Compound  Space group  Case  Theory  Result
Ta5VRe4  P4/mmm  spin-orbit: if heavy  the Boltzmann equation for a metal (on r2SCAN's electron-phonon coupling, with PBEsol's spin-orbit correction)  phonon-limited resistivity at 300 K in r2SCAN, with any correction for spin-orbit coupling 4.70 μΩ cm; phonon-limited resistivity at 300 K along the best direction 3.93 μΩ cm; ratio of the highest to the lowest resistivity by direction 1.97; mean free path of electrons at 300 K in r2SCAN, with any correction for spin-orbit coupling 38.3 nm; Drude lifetime of the electrons at 300 K in r2SCAN, with any correction for spin-orbit coupling 46.4 fs; resistivity at 300 K of a square wire 8 nm wide in r2SCAN, with any correction for spin-orbit coupling 23.6 μΩ cm
NaCa2C6S2  R3m  spin-orbit: if heavy  phonons alone in r2SCAN, at 300 K  phonon-limited resistivity at 300 K in r2SCAN, with any correction for spin-orbit coupling 10.22 μΩ cm; mean free path of electrons at 300 K in r2SCAN, with any correction for spin-orbit coupling 29.9 nm
Li2Y2MgZr3N7  R3m  spin-orbit: if heavy  phonons alone in r2SCAN, at 300 K  phonon-limited resistivity at 300 K in r2SCAN, with any correction for spin-orbit coupling 51.78 μΩ cm; mean free path of electrons at 300 K in r2SCAN, with any correction for spin-orbit coupling 6.6 nm
C49 HfSi2  Cmcm  spin-orbit: if heavy  the Boltzmann equation for a metal (on r2SCAN's electron-phonon coupling, with PBEsol's spin-orbit correction)  phonon-limited resistivity at 300 K in r2SCAN, with any correction for spin-orbit coupling 18.29 μΩ cm; phonon-limited resistivity at 300 K along the best direction 12.91 μΩ cm; ratio of the highest to the lowest resistivity by direction 3.17; mean free path of electrons at 300 K in r2SCAN, with any correction for spin-orbit coupling 13.2 nm; Drude lifetime of the electrons at 300 K in r2SCAN, with any correction for spin-orbit coupling 18.0 fs; resistivity at 300 K of a square wire 8 nm wide in r2SCAN, with any correction for spin-orbit coupling 30.5 μΩ cm
Ni2GaAl  P-6m2  spin-orbit: if heavy  phonons alone in r2SCAN, at 300 K  phonon-limited resistivity at 300 K in r2SCAN, with any correction for spin-orbit coupling 7.66 μΩ cm; mean free path of electrons at 300 K in r2SCAN, with any correction for spin-orbit coupling 16.5 nm
Nb3Tc4ZnSi  I4mm  spin-orbit: if heavy  phonons alone in r2SCAN, at 300 K  phonon-limited resistivity at 300 K in r2SCAN, with any correction for spin-orbit coupling 19.51 μΩ cm; mean free path of electrons at 300 K in r2SCAN, with any correction for spin-orbit coupling 11.8 nm
ScHf2N3  I4/mmm  spin-orbit: if heavy  the Boltzmann equation for a metal (on r2SCAN's electron-phonon coupling, with PBEsol's spin-orbit correction)  phonon-limited resistivity at 300 K in r2SCAN, with any correction for spin-orbit coupling 12.64 μΩ cm; phonon-limited resistivity at 300 K along the best direction in r2SCAN, with any correction for spin-orbit coupling 11.98 μΩ cm; ratio of the highest to the lowest resistivity by direction in r2SCAN, with any correction for spin-orbit coupling 1.19; mean free path of electrons at 300 K in r2SCAN, with any correction for spin-orbit coupling 8.5 nm; Drude lifetime of the electrons at 300 K in r2SCAN, with any correction for spin-orbit coupling 7.9 fs; resistivity at 300 K of a square wire 8 nm wide in r2SCAN, with any correction for spin-orbit coupling 22.7 μΩ cm
TiCu3Si2  P4/nmm  spin-orbit: if heavy  phonons alone in r2SCAN, at 300 K  phonon-limited resistivity at 300 K in r2SCAN, with any correction for spin-orbit coupling 14.60 μΩ cm; mean free path of electrons at 300 K in r2SCAN, with any correction for spin-orbit coupling 11.9 nm
LiTi5N6  C2/m  spin-orbit: if heavy  phonons alone in r2SCAN, at 300 K  phonon-limited resistivity at 300 K in r2SCAN, with any correction for spin-orbit coupling 27.28 μΩ cm; mean free path of electrons at 300 K in r2SCAN, with any correction for spin-orbit coupling 4.3 nm
HfTiSi2Te2  P4mm  spin-orbit: if heavy  the Boltzmann equation for a metal (on r2SCAN's electron-phonon coupling, with PBEsol's spin-orbit correction)  phonon-limited resistivity at 300 K in r2SCAN, with any correction for spin-orbit coupling 21.50 μΩ cm; phonon-limited resistivity at 300 K along the best direction 14.77 μΩ cm; ratio of the highest to the lowest resistivity by direction 16.60; mean free path of electrons at 300 K in r2SCAN, with any correction for spin-orbit coupling 14.3 nm; Drude lifetime of the electrons at 300 K in r2SCAN, with any correction for spin-orbit coupling 24.1 fs; resistivity at 300 K of a square wire 8 nm wide in r2SCAN, with any correction for spin-orbit coupling 34.4 μΩ cm
TiP-type HfP  -  spin-orbit: if heavy  the Boltzmann equation for a metal (on r2SCAN's electron-phonon coupling, with PBEsol's spin-orbit correction)  phonon-limited resistivity at 300 K in r2SCAN, with any correction for spin-orbit coupling 32.62 μΩ cm; phonon-limited resistivity at 300 K along the best direction in r2SCAN, with any correction for spin-orbit coupling 27.69 μΩ cm; ratio of the highest to the lowest resistivity by direction in r2SCAN, with any correction for spin-orbit coupling 1.83; mean free path of electrons at 300 K in r2SCAN, with any correction for spin-orbit coupling 9.5 nm; Drude lifetime of the electrons at 300 K in r2SCAN, with any correction for spin-orbit coupling 16.2 fs; resistivity at 300 K of a square wire 8 nm wide 48.4 μΩ cm
Os2O3Br4  Pmmm  spin-orbit: if heavy  the Boltzmann equation for a metal (on r2SCAN's electron-phonon coupling, with PBEsol's spin-orbit correction)  phonon-limited resistivity at 300 K in r2SCAN, with any correction for spin-orbit coupling 25.16 μΩ cm; phonon-limited resistivity at 300 K along the best direction in r2SCAN, with any correction for spin-orbit coupling 10.34 μΩ cm; ratio of the highest to the lowest resistivity by direction in r2SCAN, with any correction for spin-orbit coupling 777.90; mean free path of electrons at 300 K in r2SCAN, with any correction for spin-orbit coupling 7.7 nm; Drude lifetime of the electrons at 300 K in r2SCAN, with any correction for spin-orbit coupling 14.6 fs; resistivity at 300 K of a square wire 8 nm wide in r2SCAN, with any correction for spin-orbit coupling 11.4 μΩ cm
Ni3ZnAl2  P-3m1  spin-orbit: if heavy  phonons alone in r2SCAN, at 300 K  phonon-limited resistivity at 300 K in r2SCAN, with any correction for spin-orbit coupling 6.30 μΩ cm; mean free path of electrons at 300 K in r2SCAN, with any correction for spin-orbit coupling 14.4 nm
Ca2Zr3C2O3  R-3m  spin-orbit: if heavy  phonons alone in r2SCAN, at 300 K  phonon-limited resistivity at 300 K in r2SCAN, with any correction for spin-orbit coupling 23.25 μΩ cm; mean free path of electrons at 300 K in r2SCAN, with any correction for spin-orbit coupling 13.7 nm
Ti2MoGeC  Cmcm  spin-orbit: if heavy  phonons alone in r2SCAN, at 300 K  phonon-limited resistivity at 300 K in r2SCAN, with any correction for spin-orbit coupling 51.79 μΩ cm; mean free path of electrons at 300 K in r2SCAN, with any correction for spin-orbit coupling 4.2 nm
CoNi2Si6  P-3m1  spin-orbit: if heavy  phonons alone in r2SCAN, at 300 K  phonon-limited resistivity at 300 K in r2SCAN, with any correction for spin-orbit coupling 6.44 μΩ cm; mean free path of electrons at 300 K 31.8 nm
Sc2InC  P6_3/mmc  spin-orbit: if heavy  phonons alone in r2SCAN, at 300 K  phonon-limited resistivity at 300 K in r2SCAN, with any correction for spin-orbit coupling 18.86 μΩ cm; mean free path of electrons at 300 K in r2SCAN, with any correction for spin-orbit coupling 15.0 nm
HfTiCuAl5  Pmm2  spin-orbit: if heavy  the Boltzmann equation for a metal (on r2SCAN's electron-phonon coupling, with PBEsol's spin-orbit correction)  phonon-limited resistivity at 300 K in r2SCAN, with any correction for spin-orbit coupling 8.52 μΩ cm; phonon-limited resistivity at 300 K along the best direction 6.64 μΩ cm; ratio of the highest to the lowest resistivity by direction 1.82; mean free path of electrons at 300 K in r2SCAN, with any correction for spin-orbit coupling 19.5 nm; Drude lifetime of the electrons at 300 K in r2SCAN, with any correction for spin-orbit coupling 24.5 fs; resistivity at 300 K of a square wire 8 nm wide in r2SCAN, with any correction for spin-orbit coupling 20.6 μΩ cm
TaSiAs  P4/nmm  spin-orbit: if heavy  the Boltzmann equation for a metal (on r2SCAN's electron-phonon coupling, with PBEsol's spin-orbit correction)  phonon-limited resistivity at 300 K in r2SCAN, with any correction for spin-orbit coupling 61.46 μΩ cm; phonon-limited resistivity at 300 K along the best direction 58.95 μΩ cm; ratio of the highest to the lowest resistivity by direction 1.14; mean free path of electrons at 300 K in r2SCAN, with any correction for spin-orbit coupling 7.3 nm; Drude lifetime of the electrons at 300 K in r2SCAN, with any correction for spin-orbit coupling 16.1 fs; resistivity at 300 K of a square wire 8 nm wide in r2SCAN, with any correction for spin-orbit coupling 109.8 μΩ cm
Na2PdH2  I4/mmm  spin-orbit: if heavy  phonons alone in r2SCAN, at 300 K  phonon-limited resistivity at 300 K in r2SCAN, with any correction for spin-orbit coupling 39.69 μΩ cm; mean free path of electrons at 300 K in r2SCAN, with any correction for spin-orbit coupling 22.9 nm
LuHf2Be2Ge2  Immm  spin-orbit: if heavy  the Boltzmann equation for a metal (on r2SCAN's electron-phonon coupling, with PBEsol's spin-orbit correction)  phonon-limited resistivity at 300 K in r2SCAN, with any correction for spin-orbit coupling 26.85 μΩ cm; phonon-limited resistivity at 300 K along the best direction in r2SCAN, with any correction for spin-orbit coupling 19.95 μΩ cm; ratio of the highest to the lowest resistivity by direction in r2SCAN, with any correction for spin-orbit coupling 1.98; mean free path of electrons at 300 K in r2SCAN, with any correction for spin-orbit coupling 6.4 nm; Drude lifetime of the electrons at 300 K 11.8 fs; resistivity at 300 K of a square wire 8 nm wide in r2SCAN, with any correction for spin-orbit coupling 31.5 μΩ cm
V2CAs MAX phase  -  spin-orbit: if heavy  phonons alone in r2SCAN, at 300 K  phonon-limited resistivity at 300 K in r2SCAN, with any correction for spin-orbit coupling 29.25 μΩ cm; mean free path of electrons at 300 K in r2SCAN, with any correction for spin-orbit coupling 4.4 nm
TiSiSe  P4/nmm  spin-orbit: if heavy  phonons alone in r2SCAN, at 300 K  phonon-limited resistivity at 300 K in r2SCAN, with any correction for spin-orbit coupling 20.43 μΩ cm; mean free path of electrons at 300 K in r2SCAN, with any correction for spin-orbit coupling 17.7 nm
Sc2CBr  R-3m  spin-orbit: if heavy  phonons alone in r2SCAN, at 300 K  phonon-limited resistivity at 300 K in r2SCAN, with any correction for spin-orbit coupling 51.98 μΩ cm; mean free path of electrons at 300 K in r2SCAN, with any correction for spin-orbit coupling 3.8 nm